{"formula": "LuTaO4", "sg": "I41/a", "case": "Ti on Ta's site", "xc": "HSE06", "(+/-) level relative to the valence band maximum [eV]": 1.12, "(+/-) level's depth below the conduction band minimum [eV]": 4.89, "(-/2-) level relative to the valence band maximum [eV]": 4.68, "(-/2-) level's depth below the conduction band minimum [eV]": 1.33}
{"formula": "titanite-type CaGe2O5", "sg": "No. 15", "case": "V_Ge center, Wyckoff position 4e at (0, 0.69, 0.25)", "xc": "r²SCAN with HSE06 band edges", "remark": "further charges may be stable", "(3+/2+) level relative to the valence band maximum [eV]": 0.49, "(3+/2+) level's depth below the conduction band minimum [eV]": 4.14, "(2+/+) level relative to the valence band maximum [eV]": 1.50, "(2+/+) level's depth below the conduction band minimum [eV]": 3.13, "(+/0) level relative to the valence band maximum [eV]": 2.00, "(+/0) level's depth below the conduction band minimum [eV]": 2.63}
{"formula": "trigonal InScAg2O4", "sg": "No. 164", "case": "V_Sc center", "xc": "HSE06", "(-/2-) level relative to the valence band maximum [eV]": 0.65, "(-/2-) level's depth below the conduction band minimum [eV]": 1.53, "(2-/3-) level relative to the valence band maximum [eV]": 1.32, "(2-/3-) level's depth below the conduction band minimum [eV]": 0.86}
{"formula": "C2H4K2N2O5", "sg": "P21/c", "case": "N vacancy, site 4e at 0.26 0.51 0.52", "xc": "r²SCAN+rVV10 with HSE06 band edges", "(+/0) level relative to the valence band maximum [eV]": 1.61, "(+/0) level's depth below the conduction band minimum [eV]": 2.89, "(0/-) level relative to the valence band maximum [eV]": 3.82, "(0/-) level's depth below the conduction band minimum [eV]": 0.68}
{"formula": "K2HfH6", "sg": "P-62m", "case": "Hf vacancy", "xc": "HSE06", "(4+/2+) level relative to the valence band maximum [eV]": 0.15, "(4+/2+) level's depth below the conduction band minimum [eV]": 4.73, "(2+/0) level relative to the valence band maximum [eV]": 2.31, "(2+/0) level's depth below the conduction band minimum [eV]": 2.57, "(0/2-) level relative to the valence band maximum [eV]": 3.86, "(0/2-) level's depth below the conduction band minimum [eV]": 1.02}
{"formula": "monoclinic Cu3POSe3", "sg": "No. 8", "case": "Cr_Cu center, Wyck. 4b, frac. coords. 0.17 0.28 0.59", "xc": "r²SCAN with HSE06 band edges", "(+/0) level relative to the valence band maximum [eV]": 0.61, "(+/0) level's depth below the conduction band minimum [eV]": 0.66}
{"formula": "orthorhombic GaYBa2Te5", "sg": "No. 36", "case": "V_Ga center", "xc": "r²SCAN+rVV10 with HSE06 band edges", "remark": "further charges may be stable", "(+/-) level relative to the valence band maximum [eV]": 0.62, "(+/-) level's depth below the conduction band minimum [eV]": 0.46, "(-/3-) level relative to the valence band maximum [eV]": 1.01, "(-/3-) level's depth below the conduction band minimum [eV]": 0.07}
{"formula": "tetragonal ZrOTe", "sg": "No. 129", "case": "Pm_Zr center", "xc": "r²SCAN+rVV10 with HSE06 band edges", "remark": "4f levels left out", "(0/-) level relative to the valence band maximum [eV]": 0.02, "(0/-) level's depth below the conduction band minimum [eV]": 1.27}
{"formula": "monoclinic P2N6H10S", "sg": "No. 14", "case": "H_i center", "xc": "r²SCAN+rVV10 with HSE06 band edges", "(+/-) level relative to the valence band maximum [eV]": 3.14, "(+/-) level's depth below the conduction band minimum [eV]": 2.51}
{"formula": "triclinic SnK4O4", "sg": "No. 2", "case": "V_O center, site multiplicity 2, Wyckoff letter i, coordinates 0.03, 0.8, 0.88", "xc": "r²SCAN with HSE06 band edges", "remark": "further charges may be stable", "(2+/0) level relative to the valence band maximum [eV]": 2.24, "(2+/0) level's depth below the conduction band minimum [eV]": 1.77}
{"formula": "rhombohedral ZrIn3Sc3Se8", "sg": "No. 166", "case": "Sn_In center", "xc": "r²SCAN+rVV10 with HSE06 band edges", "(+/0) level relative to the valence band maximum [eV]": 0.28, "(+/0) level's depth below the conduction band minimum [eV]": 0.01}
{"formula": "cubic perovskite TiSrO3", "case": "Sr_i center", "xc": "r²SCAN with HSE06 band edges", "remark": "further charges may be stable; The perfect crystal gains by a distortion that a defect or a carrier set off in another calculation, so it is probably unstable at 0 K, and these numbers are for the undistorted form", "(2+/+) level relative to the valence band maximum [eV]": 3.33, "(2+/+) level's depth below the conduction band minimum [eV]": 0.00, "(+/0) level relative to the valence band maximum [eV]": 3.34, "(+/0) level's depth below the conduction band minimum [eV]": 0.00}